Calculated properties

VN [P-6m2], In dissolved, rich limits set by the pure elements or spontaneous vacancies, ignoring other compounds
functional: optB86b-vdW on r2SCAN geometries
remark: the same calculation in r2SCAN missed its lab check; a structure wasn't relaxed in its final electronic state; this route is in doubt
equilibrium E<sub>a</sub> for V-vacancy-assisted diffusion from the ground-state site, V-rich: 6.63 eV
equilibrium activation energy Q for diffusion via N vacancies in the V-rich limit, measured from its lowest-energy site: 7.25 eV
equilibrium activation energy Q for diffusion via V vacancies in the N-rich limit, measured from its lowest-energy site: 3.90 eV
equilibrium E<sub>a</sub> for N-vacancy-assisted diffusion from the ground-state site, N-rich: 15.46 eV